First-principles data

[r²SCAN+rVV10] amorphous SiO₂ with 4.1 OH/nm², reaction [C2H3O2]* + Mo(cht)(CO)3 → [C2H3O2]Mo(cht)(CO)2* + CO (Mo(cht)(CO)3 = tricarbonyl(cycloheptatriene)molybdenum) at a full inhibitor layer of acetic acid (bound by AcOH + OH* → C2H3O2* + H2O; 3.4 per nm²), 1.45 nm² supercell (remark: an unconfirmed saddle; one patch of a glass that a learned potential made; the slab has a lower form): dTS(Mo–O), reacting atoms = 2.32 Å, dTS(Mo–C), reacting atoms = 2.57 Å
[r²SCAN+rVV10] amorphous Al₂O₃ with 7.2 OH/nm², reaction [C4H7O2]* + MoCl5 → Cl* + [C4H7O2]MoCl4* at a full inhibitor layer of butanoic acid (bound by nPrCOOH + OH* → C4H7O2* + H2O; 4.5 per nm²), less one molecule per cell,, 1.11 nm² supercell (remark: an unconfirmed saddle; one patch of a glass that a learned potential made; the reference layer relaxed to a lower form; the slab has a lower form): dTS(Mo–O), reacting atoms = 2.22 Å, dTS(Cl–Al), reacting atoms = 2.29 Å, dTS(Mo–Cl), reacting atoms = 3.56 Å
[r²SCAN+rVV10] amorphous Si₃N₄ with 4.3×10¹⁴ cm⁻² NH₂ and 4.3×10¹⁴ cm⁻² NH, reaction [C5HF6O2]* + MoO2Cl2 → Cl* + [C5HF6O2]MoO2Cl at a full inhibitor layer of hexafluoroacetylacetone (enol) (bound by Hhfac + NH2* → C5HO2F6* + NH3; 1.7 per nm²), 1.16 nm² supercell (remark: one patch of a glass that a learned potential made; the slab has a lower form): dTS(Mo–O), reacting atoms = 2.54 Å, dTS(Cl–Si), reacting atoms = 3.22 Å, dTS(Mo–Cl), reacting atoms = 2.42 Å, dTS(O–Si), reacting atoms = 3.00 Å